DFT results

When the formation of the CH<sub>3</sub>⁺/CH<sub>2</sub>⁻ ion pair in electron collisions with free C<sub>2</sub>H<sub>5</sub> molecules (parent molecule: ethyl radical) is calculated with B2GP-PLYP-D3(BJ)//ωB97X-D3(BJ) (remark: not checked against measurements), the thermodynamic threshold (T = 0 K) is 13.40 eV.